First-principles data

Crystal & Space group & Case & Theory & Calculated E_g [eV] \\
\hline
ZrSn₂S₂Se₄ & No. 12 & - & r2SCAN+rVV10+SOC & 0.43 \\
InAl2N3 & I-4m2 & at 5 GPa & ωB97X & 8.26 \\